Computed values

Crystal  Space group  System  Functional  Remark  Result
4H-SiC  P63mc  S on C's site next to Si on C's site, 4H polytype, charge +2, C1 symmetry, local vibrational mode: the 2nd highest of 3, in a phonon gap  r²SCAN  its lab check passed, but had no case like this  isotopic shift Δν in the harmonic approximation (³⁰Si relative to ²⁸Si at the Si atom of the defect) -10.4 cm⁻¹; isotope shift of the harmonic wavenumber for ³⁰Si in place of ²⁸Si at a Si 2.14 Å from the defect's Si -6.4 cm⁻¹
HfO2  Pca21  Mg on Hf's site next to N on O's site, charge +3, at a 3-fold site of O, C1 symmetry, local vibrational mode: the highest of 3  r²SCAN  its lab check passed, but had no case like this  change in harmonic vibrational frequency on ¹⁵N labelling of the ¹⁴N atom of the defect -24.0 cm⁻¹
wurtzite GaN  -  complex of a S substitutional on N and a Be substitutional on Ga, charge 0, Cs symmetry, local vibrational mode: the 4th highest of 5, mostly of atoms other than the defect's Be, in a phonon gap  r²SCAN  its lab check passed, but had no case like this  isotopic shift of the harmonic frequency on replacing ³²S with ³⁴S at one site 2.14 Å from the Be atom of the defect -8.8 cm⁻¹
hexagonal La2O3  #164  complex of a vacant La site and a N substitutional on O, charge +2, at a 4-fold site of O, C1 symmetry, local vibrational mode: the 2nd highest of 3, mainly a stretch of O-N  r²SCAN  its lab check passed, but had no case like this  change in harmonic vibrational frequency on ¹⁵N labelling of the ¹⁴N atom of the defect -25.1 cm⁻¹; ¹⁶O → ¹⁸O isotope shift of the harmonic frequency for an O atom 1.27 Å from the defect N atom -21.7 cm⁻¹
rock-salt MgO  -  complex of a N substitutional on O and a Li substitutional on Mg, charge +3, Cs symmetry, local vibrational mode: the highest of 3  r²SCAN  its lab check passed, but had no case like this  change in harmonic vibrational frequency on ¹⁵N labelling of the ¹⁴N atom of the defect -20.1 cm⁻¹
zinc-blende GaAs  #216  complex of a Cu substitutional on Ga and a B substitutional on Ga, charge -2, Cs symmetry, local vibrational mode: the 3rd highest of 3  r²SCAN  -  ¹¹B→¹⁰B isotope shift of the harmonic frequency for the defect's B atom 21.3 cm⁻¹
wurtzite BeO  #186  complex of H in an interstitial position and a vacant O site, charge -3, C1 symmetry, local vibrational mode: the 2nd highest of 3, mainly a stretch of Be-H  r²SCAN  less sure, as it changed much in a smaller cell  H→D isotope shift of the defect's harmonic vibrational frequency -470.6 cm⁻¹; ratio of harmonic wavenumbers before and after replacing the H atom in the defect with deuterium 1.376
diamond-cubic Ge  #227  complex of Li in an interstitial position and a substitutional Si atom, at the measured lattice, charge +1, C2v symmetry, local vibrational mode: the 4th highest of 6, shared by the defect's Si and Li  r²SCAN  -  Δω_harm (⁷Li → ⁶Li at the defect) 21.3 cm⁻¹; isotopic shift Δν in the harmonic approximation (³⁰Si relative to ²⁸Si at the Si atom of the defect) -1.9 cm⁻¹
monoclinic ZrO2  #14  complex of H in an interstitial position and a Ta substitutional on Zr, charge -1, C1 symmetry, local vibrational mode: the highest of 3, mainly a stretch of Ta-H  r²SCAN  -  H→D isotope shift of the defect's harmonic vibrational frequency -499.8 cm⁻¹; ratio of harmonic wavenumbers before and after replacing the H atom in the defect with deuterium 1.406
α-quartz GeO2  -  complex of a N substitutional on O and a N substitutional on O, charge +1, C1 symmetry, local vibrational mode: the highest of 5, mainly a stretch of N-N  r²SCAN  its lab check passed, but had no case like this  harmonic isotopic shift on replacing both ¹⁴N atoms of the defect with ¹⁵N -38.7 cm⁻¹
2H-WS2  #194  complex of H in an interstitial position and a Cl substitutional on S, 2H polytype, at the measured lattice, charge -1, Cs symmetry, local vibrational mode: the highest of 5, mainly a stretch of W-H  r²SCAN  -  H→D isotope shift of the defect's harmonic vibrational frequency -391.0 cm⁻¹; ratio of harmonic wavenumbers before and after replacing the H atom in the defect with deuterium 1.407
wurtzite ZnO  -  complex of Li in an interstitial position and an Ag substitutional on Zn, charge +1, Cs symmetry, local vibrational mode: the 2nd highest of 5  r²SCAN  its lab check passed, but had no case like this; may lie within the host's longitudinal optical band  Δω_harm (⁷Li → ⁶Li at the defect) 9.4 cm⁻¹
CuAu-I ordered In0.5Ga0.5As  #115  complex of a vacant Ga site and a S substitutional on As, In and Ga in alternate (001) planes (the real alloy is mostly random), charge -2, Cs symmetry, local vibrational mode: the 2nd highest of 2  r²SCAN  -  harmonic frequency shift Δω for ³⁴S relative to ³²S at the defect's sulfur site -7.1 cm⁻¹
cubic InP  #216  complex of a Cd substitutional on In and a C substitutional on P, charge -1, C3v symmetry, local vibrational mode: the highest of 2, 2-fold degenerate  r²SCAN  a nearby empty level may soften the modes too much; may depend on the cell's size and k-points  ¹²C→¹³C isotope shift of the harmonic frequency for the defect's C atom -19.8 cm⁻¹
2H-MoS2  P63/mmc  P on S's site next to a vacancy of Mo, 2H polytype, at the measured lattice, charge -3, C1 but nearly Cs symmetry, local vibrational mode: the 2nd highest of 2, in a phonon gap  r²SCAN  its lab check passed, but had no case like this; the structure may be metastable in r2SCAN  isotopic shift of the harmonic frequency on replacing ³²S with ³⁴S at one site 2.08 Å from the P atom of the defect -1.9 cm⁻¹
rutile SnO2  -  complex of a N substitutional on O and an Al substitutional on Sn, charge +4, C1 symmetry, local vibrational mode: the 6th highest of 6 found about its light atoms, in a phonon gap  r²SCAN  its lab check passed, but had no case like this; the defect has a further local mode, which wasn't calculated  change in harmonic vibrational frequency on ¹⁵N labelling of the ¹⁴N atom of the defect -2.3 cm⁻¹